| compound | space group | case | functional | remark | result |
|---|---|---|---|---|---|
| HfN | Fm-3m | Sc migration by the vacancy mechanism, on Hf's site, paired with a vacancy of Hf | optB86b-vdW on r²SCAN geometries | not checked against measurements | E_b(solute–vacancy), with E_b > 0 for attraction 0.00 eV |
| hydrogenated a-Si containing 10 atomic percent hydrogen (represented by H12Si108) | - | reaction Si-Si + HBr → Si-Br + H-Si of one molecule with one Si-Si bond, at one 2.31 Å bond picked as typical, with the attacked Si bonded to 4 Si, and the leaving Si to 4 Si at angles of 100°, 103° and 109° to the bond, in the product | r²SCAN+rVV10 | a learned potential made the glass; other bonds change too; the molecule splits at another bond first; the attacked bond doesn't fully break | net charge on the attacked Si by Bader partitioning 0.40 e; net atomic charge of the leaving Si from Bader analysis -0.12 e; Bader charge of the molecule-derived Br -0.59 e; net Bader charge on the transferring H -0.73 e |
| amorphous In-Zn oxide (In:Zn = 2:1) | - | random atom, defect-free | HSE06 ΔSCF on r²SCAN geometries | not checked against measurements; a learned potential made the glass | maximum ΔE_B(Zn 2p) over 16 sites, referenced to the mean for Zn in the defect-free film 0.54 eV; Zn 2p binding energy shift scatter (1σ, 16 sites) 0.30 eV; average Zn 2p binding energy shift of the 13 Zn atoms coordinated by 4 O, with respect to the Zn average in the defect-free film -0.02 eV; average Zn 2p binding energy shift of the 3 Zn atoms coordinated by 5 O, with respect to the Zn average in the defect-free film -0.17 eV |
| zirconium disilicide | Cmcm | Na impurity, chemical potentials bounded by the elemental phases or spontaneous vacancy formation, competing compounds not considered | RPBE on r²SCAN geometries | the same calculation in r2SCAN missed its lab check | activation energy for Si-vacancy-mediated diffusion at equilibrium under Zr-rich conditions, referenced to the most stable site 1.11 eV; Si-rich equilibrium activation enthalpy of diffusion via V_Si, with its most stable site as the zero of energy 2.38 eV |
| freestanding Hf0.5Zr0.5O2 membrane with (100) faces and 8 cation layers, derived from the tetragonal P42/nmc polymorph | - | Miller indices referred to a 3.6 × 3.6 × 5.2 Å cell, alternating Hf and Zr planes, 3 HCl adsorbed per 37 Å² cell on each surface | r²SCAN+rVV10 | not checked against measurements; the bare film is only metastable; some molecules are loosely bound and turn easily; sensitive to the arrangement of H | ionization energy shift with respect to the bare film (referenced to the bulk band edge, average of both faces) 1.27 eV |
| bare Ir(111) surface | - | band of the Ir-C stretch of CH2 bonded to C and Ir (one mode per cell) at the reacting site before the step ZnEt* → Zn* + Et* (earlier: ZnEt2 dissociates at its bond to Et), cell covering 1.0 square nanometres | rev-vdW-DF2 | - | ⟨d⟩ of the stretching bonds 2.139 Å |
| near-interface Ga dangling bond (three N neighbours) with an extra Cl, Si3N4 on polar-face Al0.25Ga0.75N | - | interface 1: metal-face Al0.25Ga0.75N(0001)/Si3N4, 0.6 Å into Al0.25Ga0.75N | hybrid DFT (HSE06) | one site in one model; the site was built around H, so may be tight; a lower structure may be missing; the passivant also bonds to other atoms; not checked against measurements | E_pass (vs. Cl2 molecules, E_F at Al0.25Ga0.75N midgap, exothermic if negative) -1.13 eV; HCl-based passivation reaction energy with 1/2 H2 by-product (negative if exothermic), Fermi energy at mid-gap of Al0.25Ga0.75N -0.15 eV |
| OH-covered a-SiO2 with 4.1 OH sites per nm² | - | reaction (O)2Sn(NMe2)2* + H2O → (O)2Sn(NMe2)(OH)* + HNMe2 (co-reactant's ligand exchange; following O-H* + Sn(NMe2)4 → O-Sn(NMe2)3* + HNMe2 and then O-H* + O-Sn(NMe2)3* → (O)2Sn(NMe2)2* + HNMe2; the grafted Sn is bonded to two O of the surface), calculated in a cell of 1.45 square nanometers | r²SCAN+rVV10 | one patch of a glass that a learned potential made; so low a frequency is only rough | lower bound on the magnitude of the TS imaginary frequency 56 cm-1 |
| pristine Rh(111) | - | surface Rh atom (bonded to 9 Rh, and to O of the adsorbate; level with the adsorbate-free surface's top heavy atom; one of 3 alike) beside the adsorbed product of the step Cu(acac)2 → Cu(acac)* + acac*, coverage 1.01 × 10¹⁴ cm⁻² | RPBE ΔSCF on r²SCAN+rVV10 geometries | its lab check passed, but had no case like this; the product may have lower forms | Rh 3d5/2 binding energy (referenced to the Fermi level, calibrated to one measured line) 307.03 eV; Rh 3d5/2 chemical shift referenced to the substrate's own Rh 3d5/2 line -0.19 eV |
| non-crystalline Ga-Zn oxide of metal composition Ga:Zn = 5:1 | - | O atom (bonded to 1 Ga and 2 Zn; 3.42 Å from the defect) at interstitial H (charge -1; as a hydroxyl; nearest metals Ga at 2.5 Å, Ga at 2.8 Å, Ga at 2.8 Å, Ga at 2.8 Å and Zn at 3.2 Å) | HSE06 on r²SCAN geometries | such values missed their lab check; a learned potential made the glass; metals trap two of the electrons | ¹⁷O quadrupolar coupling constant C_Q 5.59 MHz |
| *MoO2I → *MoOI + *O over Mo(111) | - | - | RPBE//rev-vdW-DF2 | a pose with a barely broken bond is lower | intrinsic activation energy of the surface step, from the adsorbed reactant 0.51 eV |
| pristine Al(111) | - | ordered monolayer of the thiol C11H24S (R-SH → RS* + ½ H2, R = undecyl), surface density 4.84 molecules per nm², 1 in each cell | r²SCAN+rVV10 on rev-vdW-DF2 geometries | not checked against measurements | bare-surface work function Φ_0 4.21 eV |
| galena (lead(II) sulfide) | Fm-3m | Si incorporated on the S sublattice (Si_S) | r²SCAN+rVV10 | this charge state isn't settled | shortest Si–S bond length, q = +2 2.19 Å; Si off-site displacement, q = +2 0.90 Å; shortest Si–Pb bond length, q = -1 2.86 Å; Si off-site displacement, q = -1 0.00 Å; shortest Si–Pb bond length, q = -2 2.83 Å; Si off-site displacement, q = -2 0.00 Å |
| C_O+H near the a-SiO2/a-InGaZnO4 interface (model 2) | - | 6.6 Å from interface 1 on the amorphous InGaZnO4 side | DFT (r2SCAN) | one site in one model; a metastable level in HSE06; the glass itself may hold the carrier; the passivant doesn't stay bonded at the defect; the same calculation in HSE06 missed its lab check | (0/-1) charge transition level above the VBM of amorphous InGaZnO4 0.80 eV |
| silicon | - | Bi–N defect pair (Bi_Si–N_i), net spin moment: 1 μB for charge +1, 0 μB for charge 0 | HSE06 + one-dimensional multiphonon theory | from an extrapolated curve; such values missed their lab check badly, and real capture can be far faster | direct multiphonon hole capture cross-section at 300 K, charge state 0 1.7e-14 cm²; direct multiphonon hole capture cross-section at 150 K, charge state 0 2.9e-14 cm²; direct multiphonon hole capture cross-section at 450 K, charge state 0 1.1e-14 cm²; direct multiphonon hole capture coefficient at 300 K for the defect in charge state 0 2.6e-07 cm³/s; E_a(σ_p) near 300 K, q = 0 before capture -0.02 eV |
| H-containing amorphous SiOCN (11 at.% H, simulated as Si40O40N18C10H14) | - | reaction Si-N + CH3OH → Si-OCH3 + H-N of one molecule with one Si-N bond, at one 1.75 Å bond picked for a low product, with the attacked Si bonded to 2 O and 2 N, and the leaving N to 3 Si at angles of 125° and 126° to the bond, at the transition state | r²SCAN+rVV10 | the glass is a bond-switching model | net charge on the attacked Si by Bader partitioning 3.18 e; net atomic charge of the leaving N from Bader analysis -2.14 e; Bader charge of the molecule-derived O -1.30 e; net Bader charge on the transferring H 0.53 e |
| protolytic elimination of HCl from BCl(OCH3)2 + CH3OH to form B(OCH3)3 in the gas phase | - | - | ωB97M-V//ωB97X-D3(BJ) | this method missed its lab check on activation energies | ΔH‡ (298 K, singlet path, vs. separated reactants) 20.7 kJ mol⁻¹ |
| non-crystalline In-Ga oxide of metal composition In:Ga = 1:5 | - | O atom (bonded to 1 In and 3 Ga at 1.87 to 2.19 Å), defect-free, melt-quenched sample 8 | HSE06 on r²SCAN geometries | such values missed their lab check; a learned potential made the glass | ¹⁷O quadrupolar coupling constant C_Q -1.53 MHz |
| SiF4 on a GaN(0001) slab with NH2 on three out of four top Ga atoms and NH3 on the others | - | undissociated, 0.95 molecules/nm² | rev-vdW-DF2//r²SCAN+rVV10 | not checked against measurements; the slab has an unscreened polarization field | adsorption energy, defined as E(adsorbate/surface) − E(surface) − E(free adsorbate) -0.23 eV |
| pristine Ta(110) | - | ordered monolayer of the sulfonic acid C10H5F17O3S (R-SO3H → RSO3* + ½ H2, R = 1H,1H,2H,2H-perfluorodecyl), surface density 2.61 molecules per nm², 1 in each cell | rev-vdW-DF2 | this kind of calculation missed its lab check; such tilts were far too large | chain tilt θ_t away from the perpendicular to the surface 50 ° |
| amorphous In-Ga oxide (In:Ga = 3:1) | - | O atom (bonded to 3 In; 1.93 Å from the defect) at interstitial H (charge -1; as a hydroxyl; nearest metals In at 2.4 Å, Ga at 2.6 Å, In at 2.6 Å, In at 2.7 Å and In at 2.8 Å) | DFT (r2SCAN) | such values missed their lab check; a learned potential made the glass; it may ionize in a larger cell; metals trap two of the electrons, and in HSE06 such forms are almost never as stable as charge +1 | ¹⁷O quadrupolar coupling constant C_Q 4.69 MHz; electric field gradient asymmetry parameter 0.68 |
| monoclinic HfO2 | P21/c | Si on Hf's site next to Zr on Hf's site, charge +1, spin 1/2, about C1 symmetry, nucleus: O with 1 Si at 1.78 Å, 1 Hf at 2.39 Å and 1 Zr at 2.52 Å, 2.18 Å from the atom with the most spin | r²SCAN on HSE06 geometries | in a test radical the isotropic part was over 25% off the all-electron value | isotropic ¹⁷O hyperfine constant A_iso -79.4 MHz; anisotropic part b of the ¹⁷O hyperfine interaction (A∥ = a_iso + 2b) -70.0 MHz |
| tetragonal P4mm KNbO3(001) slab between two Co-terminated CoAl(001) contacts held at the same potential | - | 16 cation planes, NbO2/KO terminated (bottom/top), CsCl-type CoAl electrodes strained to the film, abrupt monodomain model | r²SCAN+rVV10 | not checked against measurements | algebraically smaller principal strain of the electrode made commensurate with the film (compression negative) -0.3 %; max. principal electrode strain for lattice matching to the film (tensile > 0) -0.3 % |
| surface reaction BN(C(CH3)(NCH3))(CH3)(ads) → Me-amd(ads) + B(ads) on Co(0001) | - | Me-amd: N,N'-dimethylacetamidinate | optB88-vdW//rev-vdW-DF2 | not checked against measurements | reaction energy with each species adsorbed separately 1.18 eV |